Calculated properties

gas-phase reaction W(OEt)5 → W(OH)(OEt)4 + C2H4 by ωB97M(2)//ωB97M-V (remark: not checked against measurements) → H_TS − H_reactants at 298 K, single step 232.2 kJ mol⁻¹